DFT results

nitrided SiO$_{2}$ on the (0001) and (000-1) faces of 4H-SiC, O vacancy (charge 0; 0.6 Å into the amorphous SiO2 from the interface at the C face (000-1) of 4H-SiC; nearest its centre are Si at 1.0 Å, C at 1.2 Å and O at 1.8 Å) in a stack
functional: PBEsol on HSE06 geometries
remark: atoms' shifts narrowly missed their lab check; one small model of the interface; a lower structure may be missing
initial-state shift in the 2p binding energy of one silicon atom caused by the defect centered 1.0 Å away: 0.35 eV
initial-state shift in the 1s binding energy of one carbon atom caused by the defect centered 1.2 Å away: -1.03 eV
initial-state shift in the 1s binding energy of one oxygen atom caused by the defect centered 1.8 Å away: 0.07 eV
initial-state shift in the 1s binding energy of one oxygen atom caused by the defect centered 2.3 Å away: 0.08 eV
initial-state shift in the 1s binding energy of one oxygen atom caused by the defect centered 2.4 Å away: -0.01 eV
initial-state shift in the 2p binding energy of one silicon atom caused by the defect centered 2.5 Å away: 0.33 eV